First-principles data

Crystal & Space group & System & Method & Remark & Result \\
\hline
BaSi6N8O & Imm2 & -3.6% biaxial strain in the (001) plane & r2SCAN+rVV10+SOC & - & energy difference ΔE with respect to the unstrained lattice 44.90 meV/atom; half-trace of the in-plane stress tensor (compression negative) -17.48 GPa \\
orthorhombic In₃P₂As & #21 & - & DFT (LDA) & - & formation energy from the elements -0.2 eV per atom \\
FeCoPt2 & P4/mmm & - & PET-OMat-S (machine-learned potential) & - & max. Γ phonon freq. (computed cell) 267.4 1/cm \\
ceria (CeO2) & Fm-3m & +1% biaxial strain in the (111) plane & hybrid DFT (HSE06) & - & min. optical phonon freq. at Γ (imag. as negative) 260.0 1/cm \\
triclinic Ga₃AlIn₂N₆ & #1 & - & GFN1-xTB (tight binding) & - & Debye temperature derived from elastic moduli 388.5 K \\
orthorhombic AlSc₂LaN₄ & #47 & - & DFT (LDA) & - & theoretical band gap Eg 0.0 eV \\
tetragonal CuPtSc & #107 & - & DFT-PBEsol & - & bulk modulus K 144 GPa \\
trigonal InGeCrF₆ & #143 & -0.75% [11-20] uniaxial strain & hybrid DFT (HSE06) & - & largest single-site spin moment (m_max) 2.577 μB \\
triclinic GaAgCl₃Br & #1 & -2% [100] uniaxial strain & hybrid DFT (HSE06) & - & atomic volume 33 Å³ per atom \\
Mo2Nb3N5 & P-6m2 & - & DFT (r2SCAN) & - & D(E) averaged from about 0.2 eV below to about 0.2 eV above EF 0.402 states/eV per atom \\
triclinic AlGaMgSeS₂Te & #1 & +1.6% (001) biaxial strain & DFT (r2SCAN) & - & ε(0) 8 \\
monoclinic BaAs₃ & #12 & +1.6% (001) biaxial strain, out-of-plane dimension fixed & DFT-PBEsol & without LO-TO splitting & ω_max(Γ) 237 1/cm \\